| formula | space group | theory | remark | Debye temperature from elastic constants [K] |
|---|---|---|---|---|
| SrPbAlTaO6 | F-43m | MACE-MPA-0 (machine-learned potential) | - | 478.1 |
| MgCu2In | P4/mmm | GGA-PBEsol | - | 290.9 |
| In6N2P2SbAs | P1 | PET-MAD-S 1.6 (machine-learned potential) | - | 274.3 |
| tetragonal CuGa3P2Se2 | #115 | WC | - | 332.6 |
| rhombohedral scandium magnesium oxide Sc2MgO4 | #160 | GGA-PBEsol | - | 603.7 |
| PbSiS2Se2 | C2 | DFT-LDA | doubtful: it relaxed to a cell whose proportions differ from the given one's by over 8% | 173.7 |
| tetragonal V2WIn intermetallic | #123 | GGA-PBEsol | - | 370.0 |
| rhombohedral scandium nitride Sc2N | #166 | HSE | - | 536.2 |